Simulation summary

* hexagonal Ir<sub>5</sub>Co (No. 189): GGA-PBEsol (remark: not the ground state; doubtful) magnetic moment 0.3 μ_B/atom
* trigonal CoAu<sub>2</sub>AgIn (No. 156), (11-20) surface, 6.5 Å thick layer: GGA-PBEsol magnetic moment 0.3 μ_B/atom